Computed values

| compound | system | method | remark | ¹⁷O QCC (C_Q) [MHz] | electric field gradient asymmetry parameter |
|---|---|---|---|---|---|
| InGaZnO4 in the amorphous phase | O atom (bonded to 3 In; 2.92 Å from the defect) at interstitial H (charge +1; as a hydroxyl; nearest metals Ga at 2.5 Å, In at 2.7 Å, In at 2.8 Å, Ga at 3.1 Å and In at 3.1 Å) | DFT (r2SCAN) | such values missed their lab check; a learned potential made the glass | 5.46 | 0.78 |